First-principles data

According to DFT (LDA), BaNi3Si (space group P4/nmm) (on the lattice of BaAu3Si) has a density of states within about 0.2 eV of the Fermi energy of 1.439 states/eV per atom and a maximum site-projected spin moment of 0.000 Bohr magnetons.
According to DFT-PBEsol, orthorhombic KUCuS₃ (space group Cmcm, No. 63) (+0.5% uniaxial deformation along [001]) has a density of states within about 0.4 eV of the Fermi energy of 0.955 states/eV per atom, a spin polarization P close to the Fermi level of 97.17 %, a maximum site-projected spin moment of 1.777 Bohr magnetons, an elastic strain energy of 0.195 meV per atom and a uniaxial stress σ (positive in tension) of 0.551 GPa.
At the rev-vdW-DF2 level, HfSnPt2S8 (space group C2/m) shows a ΔEf of -0.76 eV atom⁻¹.
At the vdW-DF-cx level, CdSc2HfO6 (space group P-6m2) (remark: doubtful: it includes the strain energy of another functional's geometry) shows a ΔEf of -2.91 eV atom⁻¹.
According to DFT-r2SCAN, rhombohedral WCo₂Ni₂Al₅ (space group R3m, No. 160) has a calculated band gap of 0.00 eV.
According to DFT-PBEsol, tetragonal V₅Se₄ (space group I4/m, No. 87) (+4.5% uniaxial deformation along [100]) has a mean atomic volume of 15.7 Å^3/atom.
According to DFT-HSE06, rhombohedral KFeF₆ (space group R3̄, No. 148) (same cell size and shape as KOsF₆) has a calculated band gap of 3.29 eV.
According to r²SCAN+rVV10, trigonal SnTi₃Se₆Te₂ (space group P3m1, No. 156) (under 4.5 GPa) has a density of states within about 0.4 eV of the Fermi energy of 0.415 states/eV per atom.
At the Stillinger-Weber (force field) level, rhombohedral Cd₇Se₆Te (space group R3m, No. 160) shows a single-crystal elastic constant C44 of 26.75 GPa, a Poisson's ratio from the Hill-averaged bulk and shear moduli of 0.265, a vL (polycrystal) of 3.926 km s⁻¹, a polycrystalline transverse sound velocity of 2.221 km s⁻¹ and a Debye temperature (elastic) of 240.8 K.
According to DFT-PBEsol, monoclinic HgTl₂PbBr₄ (space group C2/m, No. 12) ((100)-plane biaxial strain: -1%) has a harmonic mean of the directional hole effective masses of 0.426 m_e, an elastic strain energy of 0.535 meV per atom and an average in-plane stress (tensile positive) of -0.253 GPa.
According to DFT-r2SCAN, SnTe (space group I4/mmm) has a density of states within about 0.2 eV of the Fermi energy of 0.158 states/eV per atom and an avg. Fermi velocity vF of 4.773 10⁵ m/s.
According to r²SCAN+D3(BJ), C2H2N2S (space group Pnma) has a calculated density of 1.462 g/cc, a mean distance to the closest neighbouring atom of 1.191 Å, an a-axis length of 9.784 Å, a b of 6.042 Å, a c-axis lattice parameter of 6.618 Å and a mean first-shell distance at the S site of 1.659 Å.